DFT (PBEsol) gives the Ni3Ge2 (11-20) surface [P-6m2] (5.8 Å thick layer) a DOS near EF (about ±0.2 eV) of 0.617 states/eV per atom.
DFT (PBEsol) gives the NbMo (100) surface [P2/m] (6.5 Å thick layer) a DOS near EF (about ±0.2 eV) of 1.166 states/eV per atom.
r2SCAN+rVV10 gives the (010) surface plane of TiSi (titanium monosilicide) [Cmmm] (16.8 Å thick layer) a DOS near EF (about ±0.2 eV) of 0.588 states/eV per atom.
PW91 predicts that AgS [C2/c] has a DOS near EF (about ±0.2 eV) of 0.384 states/eV per atom and a Fermi-surface average of vF of 5.728 10⁵ m/s.
WC gives the (110) surface of rock-salt TiN [Fm-3m] (7.4 Å film) a DOS near EF (about ±0.2 eV) of 0.465 states/eV per atom.
DFT (PBEsol) gives a thin film exposing the (001) face of CdIn2 (roughly 8 Å in thickness, a {111} face of the cubic parent, outermost indium substituted with tin) (remark: doubtful: the k-mesh, or the interpolation on it, may be too coarse) a DOS near EF (about ±0.2 eV) of 0.778 states/eV per atom.
DFT (PBEsol) gives the Ti5NbN6 (100) surface [C2/m] (12.7 Å thick layer) a DOS near EF (about ±0.2 eV) of 0.412 states/eV per atom.
DFT (r2SCAN) gives the (010) surface of TaVP2 [Imm2] (6.6 Å film) a DOS near EF (about ±0.2 eV) of 0.537 states/eV per atom.
DFT (PBE) predicts that the (11-20) surface of L11 PtPd [R-3m] (5.5 Å film) has a DOS near EF (about ±0.2 eV) of 1.853 states/eV per atom.
DFT (PBEsol) predicts that the Th2CoN3 (100) surface [Immm] (5.3 Å thick layer) has a DOS near EF (about ±0.2 eV) of 0.664 states/eV per atom.
DFT (PBEsol) gives the Mn2Fe2Co (100) surface [C2/m] (11.5 Å thick layer) a DOS near EF (about ±0.2 eV) of 1.243 states/eV per atom, an electron spin polarization in an energy window around EF of 20.51 % and a maximum site-projected spin moment of 2.774 Bohr magnetons.
DFT (PBE) gives Re [P63/mmc] a DOS near EF (about ±0.2 eV) of 0.732 states/eV per atom and a Fermi-surface average of vF of 5.252 10⁵ m/s.
DFT-LDA gives CdSnAs2 (cadmium tin arsenide) [R-3m] a DOS near EF (about ±0.2 eV) of 0.533 states/eV per atom and a Fermi-surface average of vF of 8.022 10⁵ m/s.
PBE+D3(BJ) gives the (010) surface of AgAl3 [C2/m] (7.4 Å film) a DOS near EF (about ±0.2 eV) of 0.418 states/eV per atom.
DFT (PBEsol) gives the orthorhombic TiNiSi (010) surface (3.6 Å thick layer) a DOS near EF (about ±0.2 eV) of 0.890 states/eV per atom.
PBE+D3 predicts that CaCO [I4mm] has a DOS near EF (about ±0.2 eV) of 0.465 states/eV per atom and a Fermi-surface average of vF of 4.567 10⁵ m/s.